Within r²SCAN+rVV10, an Al atom (in CH4Al; bonded to H and C, and to 2 O of the surface) of the adsorbed product of the step O-AlMe(OiPr)* → O-AlHMe* + Me2C=O (earlier: AlMe2(OiPr) monomer binds at O-H and loses Me as CH4) on α-cristobalite SiO2 (101) with silanol number αOH = 4.9 nm⁻² (single silanols) (coverage 0.61 per nm²) (remark: the product may have lower forms) is found to have a bonded Al–H distance of 1.61 angstrom, a bonded Al–C distance of 1.94 angstrom, a minimum Al–O bond distance to the substrate of 1.74 angstrom, a longest adsorbate–surface Al–O bond of 1.99 angstrom and a vertical distance above the highest heavy atom of the adsorbate-free surface of 0.9 angstrom.